DFT (r2SCAN) gives S at the Σ5 (310)[001] symmetric tilt grain boundary in bcc W (one solute atom per 0.79 nm²) (remark: this method missed its lab check) an E$_{seg}$,min (from a bulk W substitutional site, negative if bound) of -3.02 eV.